At the r²SCAN+D3(BJ) level, Ca₃Au₂Zn₂Sb₄ (space group P3̄m1) shows a near-Fermi-level density of states (DOS, window half-width ≈ 0.4 eV) of 0.088 states/eV per atom.
According to r2SCAN, a Fe_Ni center in NbNiB (space group P6̄2m) (1-in-9 replacement) has a near-Fermi-level density of states (DOS, window half-width ≈ 0.4 eV) of 0.526 states/eV per atom, a near-EF spin polarization of 0.89 %, a total spin moment ms of the cell of 1.849 Bohr magnetons and a largest on-site spin moment of 1.855 Bohr magnetons.
At the HSE06 level, a Zr_Ta center (6-fold site) in Ta₃C₂ (space group R3̄m) (1-in-21 replacement) shows a near-Fermi-level density of states (DOS, window half-width ≈ 0.4 eV) of 0.252 states/eV per atom.
At the PBEsol level, a Re_Si center in Ti₅Si₃ (space group P6₃/mcm) (1-in-12 replacement) shows a near-Fermi-level density of states (DOS, window half-width ≈ 0.4 eV) of 0.786 states/eV per atom.
According to N12, a neutral Pd vacancy in MgLaPd2 (space group R-3m) (64-atom cell) has a near-Fermi-level density of states (DOS, window half-width ≈ 0.4 eV) of 0.550 states/eV per atom.
At the optB88-vdW level, a Si_Ge center in Sc₄Ge₂Sb (space group I4̄2d) (1-in-8 replacement) shows a near-Fermi-level density of states (DOS, window half-width ≈ 0.4 eV) of 0.770 states/eV per atom.
At the r2SCAN level, Ca₂Pt₂In (space group C2/c) shows a near-Fermi-level density of states (DOS, window half-width ≈ 0.4 eV) of 0.350 states/eV per atom, a GH of 31.89 GPa, a modulus of elasticity (Hill average) of 84.08 GPa, a ν (Hill average) of 0.318, a polycrystalline longitudinal elastic wave velocity vl of 3.732 km/s and a shear sound speed (polycrystalline) of 1.927 km/s.
At the MS-B86bl level, EuGe2-type BaSi₂ shows a near-Fermi-level density of states (DOS, window half-width ≈ 0.4 eV) of 0.272 states/eV per atom.
At the r2SCAN level, a Fᵢ⁰ center in 2H-AgNiO₂ (space group P6₃/mmc) (32-atom supercell) (remark: doubtful: the cells may differ in a second way, such as a distortion that only some of them made, so their differences needn't come from the stated change) shows a near-Fermi-level density of states (DOS, window half-width ≈ 0.4 eV) of 0.263 states/eV per atom, a near-EF spin polarization of 95.19 % and a largest on-site spin moment of 1.386 Bohr magnetons.
At the HISS level, a V_Y⁰ center (next to 2 Bi, 1 Si and 3 Te) in Y₈SiBi₃Te₄ (space group R3̄m) (32-atom supercell) shows a near-Fermi-level density of states (DOS, window half-width ≈ 0.4 eV) of 0.219 states/eV per atom.
At the rev-vdW-DF2 level, MnPt₄Co₅ (space group P4/m) shows a near-Fermi-level density of states (DOS, window half-width ≈ 0.4 eV) of 1.434 states/eV per atom, a near-EF spin polarization of -30.68 % and a largest on-site spin moment of 2.987 Bohr magnetons.
At the LDA level, Hf₆MnAs₂ (space group P6̄2m) shows a near-Fermi-level density of states (DOS, window half-width ≈ 0.4 eV) of 0.832 states/eV per atom, a near-EF spin polarization of -0.35 % and a largest on-site spin moment of 0.376 Bohr magnetons.
According to MS-B86bl, ZrV₆Mn₂ (space group C2/m) has a near-Fermi-level density of states (DOS, window half-width ≈ 0.4 eV) of 1.040 states/eV per atom.
According to r2SCAN, a Tl_La⁰ center in LaHg₂Tl (space group Fm3̄m) (32-atom supercell) has a near-Fermi-level density of states (DOS, window half-width ≈ 0.4 eV) of 0.425 states/eV per atom.
According to HSE06, YZrBi (space group I4/mmm) has a near-Fermi-level density of states (DOS, window half-width ≈ 0.4 eV) of 0.808 states/eV per atom.
At the HSE06 level, a Zr_Ti center (site 2 of 3) in Ti₇VC₄ (space group R3m) (x_Zr = 14.3%) shows a near-Fermi-level density of states (DOS, window half-width ≈ 0.4 eV) of 0.391 states/eV per atom.
According to r2SCAN, an Al_Zr⁰ center in Sc₂ZrAl₆ (space group P6/mmm) (54-atom supercell) has a near-Fermi-level density of states (DOS, window half-width ≈ 0.4 eV) of 0.335 states/eV per atom.
According to LDA, an Au_Pd center (12-fold site) in Pd₅InGe (space group P4/mmm) (1-in-20 replacement) has a near-Fermi-level density of states (DOS, window half-width ≈ 0.4 eV) of 0.328 states/eV per atom.
According to AM05, PbO₂ (space group Pnma) has a near-Fermi-level density of states (DOS, window half-width ≈ 0.4 eV) of 0.566 states/eV per atom.
According to vdW-DF2, a P_Mo⁰ center (next to 5 As and 3 P) in Mo₄P₃As₅ (space group Cm) (36-atom supercell) has a near-Fermi-level density of states (DOS, window half-width ≈ 0.4 eV) of 0.363 states/eV per atom.
According to rev-vdW-DF2, Mg₅Pt₆Al (space group Immm) has a near-Fermi-level density of states (DOS, window half-width ≈ 0.4 eV) of 0.231 states/eV per atom.
At the PBEsol level, Pt substituting for Pd in Nb2Mn3Pd (space group P63/mmc) (1 in 6) shows a near-Fermi-level density of states (DOS, window half-width ≈ 0.4 eV) of 0.990 states/eV per atom.
According to PBEsol+SOC, a Ga_Co center in chi-WCo₃ (x_Ga = 16.7%) has a near-Fermi-level density of states (DOS, window half-width ≈ 0.4 eV) of 0.886 states/eV per atom, a total spin moment ms of the cell of 0.645 Bohr magnetons, a largest on-site spin moment of 0.354 Bohr magnetons and a largest orbital moment magnitude on any atom of 0.024 Bohr magnetons.
At the r2SCAN level, YScAlIn₃Te₆ (space group C2) shows a near-Fermi-level density of states (DOS, window half-width ≈ 0.4 eV) of 0.195 states/eV per atom and an alloy formation enthalpy from the C2/m parent compounds YSc₂In₃Te₆ and YAl₂In₃Te₆ of 7.717 meV atom⁻¹.
According to PBEsol, WIrRh₃Ni₃ (space group P4̄m2) has a near-Fermi-level density of states (DOS, window half-width ≈ 0.4 eV) of 1.341 states/eV per atom, a near-EF spin polarization of -3.63 % and a largest on-site spin moment of 0.245 Bohr magnetons.
At the PBEsol level, CoPt₄ (space group I4/mmm) shows a near-Fermi-level density of states (DOS, window half-width ≈ 0.4 eV) of 1.264 states/eV per atom, a near-EF spin polarization of -16.01 % and a largest on-site spin moment of 1.969 Bohr magnetons.
At the HSE06 level, WAs (space group Pnma) shows a near-Fermi-level density of states (DOS, window half-width ≈ 0.4 eV) of 0.354 states/eV per atom.
At the PBEsol level, Mg₂Pd₃Sb (space group P3̄m1) shows a near-Fermi-level density of states (DOS, window half-width ≈ 0.4 eV) of 0.346 states/eV per atom, a GH of 34.83 GPa, a modulus of elasticity (Hill average) of 95.08 GPa, an elastic modulus C11 of 184.9 GPa, an elastic modulus C12 of 90.21 GPa and an elastic modulus C13 of 75.31 GPa.
At the TM level, Ba₃SrMg₈ (space group R3m) shows a near-Fermi-level density of states (DOS, window half-width ≈ 0.4 eV) of 0.885 states/eV per atom.
According to r²SCAN+rVV10, a Fe_Sn center in Sc₂TiSnN (space group P4/mmm) (x_Fe = 25%) has a near-Fermi-level density of states (DOS, window half-width ≈ 0.4 eV) of 0.594 states/eV per atom.
At the HSE06 level, Hf2TaNb3C6 (space group P-3m1) shows a near-Fermi-level density of states (DOS, window half-width ≈ 0.4 eV) of 0.269 states/eV per atom.
According to HISS, a Ti_V center (site 1 of 3) in V₅Rh₄Pd (space group P4/mmm) (x_Ti = 20%) (remark: doubtful: the k-mesh, or the interpolation on it, may be too coarse) has a near-Fermi-level density of states (DOS, window half-width ≈ 0.4 eV) of 0.709 states/eV per atom.